DFT results

orthorhombic Be2Mg3Te5 (Cmc21, orthorhombic), gap: HSE06, wavelength: 589, thickness: 500 / HSE06 (with PBE's spin-orbit coupling added) / calculated difference between the minimum direct and fundamental band gaps including spin–orbit coupling 0.09 eV
tetragonal O8Pa2Pb3 (I4/mmm, tetragonal), gap: HSE06, wavelength: 589, thickness: 500 / HSE06 (with PBE's spin-orbit coupling added) / calculated difference between the minimum direct and fundamental band gaps including spin–orbit coupling 0.27 eV
PtS2 (P21/c), gap: HSE06, wavelength: 1550, thickness: 500 / HSE06 (with PBE's spin-orbit coupling added) / calculated difference between the minimum direct and fundamental band gaps including spin–orbit coupling 0.11 eV
tetragonal Li2S4SnSr (I-42m, tetragonal), gap: HSE06, wavelength: 589, thickness: 500 / HSE06 (with PBE's spin-orbit coupling added) / calculated difference between the minimum direct and fundamental band gaps including spin–orbit coupling 0.00 eV